Calculated properties

Crystal; System; Method; Remark; Nitrogen incorporation energy with uptake of NH3 and release of H2O [eV per N]
a free-standing (111) film of 6 cation layers cut from monoclinic (P21/c) ZrO2; bare, doped with 2 N for O and 1 O vacancy per 49 Å² cell, dopants in the outermost cation layer; one-shot HSE06 on r²SCAN+rVV10 orbitals and geometries; not checked against measurements; 2.451
a free-standing (-111) film of 6 cation layers cut from monoclinic (P21/c) Hf0.5Zr0.5O2; Hf and Zr in alternate planes, with 2 H2O taken up on each face, doped with 2 N for O and 1 O vacancy per 44 Å² cell, dopants in the middle layers; LDA on r²SCAN+rVV10 geometries; not checked against measurements; 3.169